Simulation summary

Na3P3O6N3H3·H2O [C2] | DFT-r2SCAN (remark: signs depend on the cell's orientation) | piezoelectric strain coefficient (d34): 4.5 pC/N | piezoelectric strain coefficient (d36): 1.0 pC/N